First-principles data

formula	case	method	remark	result
amorphous Ta2O5 film surface with an areal OH density of 4.7/nm²	reaction C6H6N* + H2O → aniline + OH* at a full inhibitor layer of aniline (bound by aniline + OH* → C6H6N* + H2O; 3.9 per nm²), 1.27 nm² cell, gas at 10 Pa	transition-state theory on optB88-vdW//r2SCAN+rVV10	r2SCAN+rVV10 missed its lab check on layers' densities and losses; one patch of a glass that a learned potential made; the slab has a lower form	Arrhenius activation energy referenced to the adsorbed state at 250 °C 0.46 eV; lg(k/s⁻¹) for the reaction starting from the adsorbed state, 250 °C 7.8; log kb (base 10, backward reaction, s⁻¹) at 250 °C 4.2; Arrhenius-form activation energy for release of the gaseous product from the surface at 250 °C 1.42 eV; decadic logarithm of the rate constant for release of the gaseous product from the surface in s⁻¹ at 250 °C 4.6; log10 of the reaction probability per surface collision at 250 °C -1.4
α-cristobalite SiO2(101) with a single-silanol density of 4.9 nm⁻²	reaction O-H* + Si2Cl6 → O-SiCl3* + SiHCl3 (first ligand exchange; SiCl3 = trichlorosilyl), 1.63 nm² cell	r2SCAN+rVV10	-	slab HOMO energy vs. vacuum before reaction -8.31 eV; pre-reaction slab LUMO (vs. vacuum) -1.59 eV; Δμz per cell at the TS relative to the surface before reaction (z along the outward normal) -0.37 e Å; Hirshfeld partial charge of the reacting O at the TS -0.17 e